DFT results

Calculations on the (001) surface of Sc2IrO6 (P42/mnm) (ending in Sc over 2 O, from the bulk band edges) with DFT-HSE06 yield a VBM depth below vacuum of 5.05 eV. With DFT-r2SCAN, we obtain for the monoclinic lithium dysprosium tetraphosphate(001) surface (C2/c, No. 15) (terminated by a half-occupied layer of O, with O, a half-occupied layer of O and P beneath) a γ_surf of 0.80 J m⁻². With r²SCAN with HSE06 band edges, we obtain for Te on the As site (Te_As) in monoclinic Zn2Sr2As3 (C2/m, No. 12) (site 4i at 0.35 0 0.71, in the growth that favours it most) an E_f(q = +1, EF = E_VBM) of 1.03 eV and an E_f(q = 0, EF = E_VBM) of 1.67 eV. With r²SCAN+rVV10 with HSE06 band edges, we obtain for interstitial Se in K2AgAs3Se6 (P21/c) (remark: further charges may be stable) a zero-phonon transition energy for hole capture by the q = -2 defect of 1.45 eV, a lattice reorganization energy λ (h⁺ capture, initial q = -2) of 0.47 eV, a ⟨ħω⟩ (h⁺ capture, initial q = -2) of 13 meV, a lower limit of the Huang-Rhys parameter for hole capture at q = -2 of 35.3, a crossing-point barrier for nonradiative multiphonon hole capture by the center in charge state -2 of 0.52 eV and a PL band maximum ħω_max for radiative capture of a VBM hole in charge state -2 of 0.98 eV. Calculations on La on the Ba site (La_Ba) in cubic barium metastannate (Pm-3m, No. 221) with r²SCAN with HSE06 band edges (remark: further charges may be stable; Its formation energy is below zero at every Fermi level, so either the crystal takes up this defect in bulk, or a competing phase that would limit it isn't listed) yield a (+/0) CTL above the VBM of 2.50 eV and a (+/0) CTL below the CBM of 0.01 eV. With DFT-HSE06, we obtain for the complex formed by Ta on the Hf site and H in an interstitial position (Ta_Hf–H_i) in o-hafnium(IV) oxide (Pca2_1, No. 29) a metastable (2+/+) CTL above the VBM of 4.43 eV, a metastable (2+/+) CTL below the CBM of 1.65 eV, a metastable (+/0) CTL above the VBM of 3.08 eV, a metastable (+/0) CTL below the CBM of 3.00 eV, a metastable (3-/4-) CTL above the VBM of 5.66 eV and a metastable (3-/4-) CTL below the CBM of 0.42 eV. Calculations on Te on the Sb site (Te_Sb) in chalcostibite copper antimony disulphide (Pnma, No. 62) with r²SCAN+rVV10 with HSE06 band edges (remark: further charges may be stable) yield a zero-phonon transition energy for hole capture by the q = -1 defect of 0.89 eV, a lattice reorganization energy λ (h⁺ capture, initial q = -1) of 0.24 eV, a ⟨ħω⟩ (h⁺ capture, initial q = -1) of 18 meV, a lower limit of the Huang-Rhys parameter for hole capture at q = -1 of 13.2, a crossing-point barrier for nonradiative multiphonon hole capture by the center in charge state -1 of 0.45 eV and a PL band maximum ħω_max for radiative capture of a VBM hole in charge state -1 of 0.66 eV. With r²SCAN+rVV10, we obtain for the monoclinic InRbS2(001) surface (C2/c, No. 15) (S-terminated, with Rb beneath, from the bulk band edges) an electron affinity (EA) of 3.01 eV. Calculations on O vacancy in cubic Y2O3 (Ia-3) with DFT-HSE06 yield a PL band width W(300 K) for hole capture by the +1 state of 0.62 eV. Calculations on the monoclinic lithium manganese(III,IV) oxide(110) surface (C2/m, No. 12) (terminated by a half-occupied layer of Mn, with Li beneath) with r²SCAN+U yield a γ_surf of 1.07 J m⁻². With r²SCAN+rVV10 with HSE06 band edges, we obtain for a Te-site vacancy (V_Te) in orthorhombic SnAg2Te2S (Cmc2_1, No. 36) (in the growth that favours it most) (remark: further charges may be stable) an E_f(q = 0, EF = E_VBM) of 0.87 eV. Calculations on Al on Si's site next to C on N's site in β-Si3N4 (P63/m) with DFT-HSE06 yield a (+/0) CTL above the VBM of 0.22 eV, a (+/0) CTL below the CBM of 5.55 eV, a (0/-) CTL above the VBM of 1.95 eV, a (0/-) CTL below the CBM of 3.83 eV, a (-/2-) CTL above the VBM of 2.98 eV and a (-/2-) CTL below the CBM of 2.79 eV. With DFT-r2SCAN, we obtain for the cubic ZnMg3O4(210) surface (P-43m, No. 215) (terminated by a half-occupied layer of Mg, with a half-occupied layer of O, Mg (out of MgZn) and 2 O beneath, from the bulk band edges) an electron affinity (EA) of 2.41 eV. Calculations on the complex formed by F on the O site and Sn on the Ga site (F_O–Sn_Ga) in β-gallium sesquioxide with DFT-HSE06 yield a binding energy Eb (isolated defects minus complex) for (F_O–Sn_Ga)^{2+} formed from F_O^{+} + Sn_Ga^{+} of -0.77 eV and a binding energy Eb (isolated defects minus complex) for (F_O–Sn_Ga)^{0} formed from F_O^{+} + Sn_Ga^{+} + 2 e⁻ of 0.01 eV. With DFT-r2SCAN, we obtain for a self-trapped electron in LaTa3O9 (Pnma) a polaron binding energy of 0.06 eV, an Ec − Et of 0.54 eV and an energy cost of the lattice distortion of 0.48 eV. Calculations on the monoclinic La3Si3Cl2(001) surface (C2/m, No. 12) (Si-terminated, with Cl beneath) with r²SCAN+rVV10 yield a perpendicular relaxation of the outermost silicon atoms away from the slab's central plane of -0.10 angstrom. With DFT-r2SCAN, we obtain for the (110) surface of Cu2ZrIn (Fm-3m) (ending in Cu2ZrIn over Cu2ZrIn) a direction-averaged surface stress (tensile positive) of 2.3 N/m. Calculations on Sb on the Sn site (Sb_Sn) in orthorhombic SnMgAsP (I2_12_12_1, No. 24) with r²SCAN+rVV10 with HSE06 band edges yield a zero-phonon transition energy for hole capture by the q = 0 defect of 1.32 eV, a lattice reorganization energy λ (h⁺ capture, initial q = 0) of 0.22 eV, a ⟨ħω⟩ (h⁺ capture, initial q = 0) of 29 meV, a lower limit of the Huang-Rhys parameter for hole capture at q = 0 of 7.5, a crossing-point barrier for nonradiative multiphonon hole capture by the center in charge state 0 of 1.40 eV and a PL band maximum ħω_max for radiative capture of a VBM hole in charge state 0 of 1.11 eV. With r²SCAN+rVV10 with HSE06 band edges, we obtain for Sb on the Te site (Sb_Te) in 3R-molybdenum(IV) telluride (R3m, No. 160) (site 3a at 0 0 0.42) a (0/-) CTL above the VBM of 0.08 eV and a (0/-) CTL below the CBM of 1.17 eV. Calculations on C on the As site (C_As) in cubic RuTaAs (F-43m, No. 216) (in the growth that favours it most) with r²SCAN with HSE06 band edges (remark: further charges may be stable) yield an E_f(q = 0, EF = E_VBM) of 5.57 eV and an E_f(q = -1, EF = E_VBM) of 5.90 eV. Calculations on the (111) surface of A15 V3Si (Pm-3n) (ending in Si over 3 V and, on the other side, ending in 3 V over Si) with DFT-r2SCAN yield a γ_avg of 2.71 J m⁻² and an azimuthally averaged mean surface stress (tensile > 0) of 1.9 N/m. Calculations on the tetragonal SnV7(110) surface (I4/mmm, No. 139) (terminated by 4 V, with V3Sn beneath and, on the other side, V3Sn-terminated, with 4 V beneath) with DFT-r2SCAN yield a γ_avg of 2.18 J m⁻² and an azimuthally averaged mean surface stress (tensile > 0) of 1.3 N/m. With DFT-HSE06, we obtain for H in an interstitial position (H_i) in layered hexagonal MoMgN2 (remark: further charges may be stable) a (+/0) CTL above the VBM of 0.93 eV and a (+/0) CTL below the CBM of 0.31 eV. With r²SCAN with HSE06 band edges, we obtain for Cr on the Mg site (Cr_Mg) in tetragonal CdMg4S5 (I-4m2, No. 119) (site 4e at 0 0 0.4) a zero-phonon transition energy for electron capture by the q = +1 defect of 2.14 eV, an E_rel (e⁻ capture at q = +1) of 0.54 eV, an average phonon energy ⟨ħω⟩ for electron trapping at a defect of charge +1 of 38 meV, a lower bound on the Huang–Rhys factor S for electron capture in charge state +1 of 13.9, a classical electron capture barrier for charge state +1 of 1.21 eV and a luminescence peak if a centre of charge +1 captures an electron radiatively of 1.61 eV.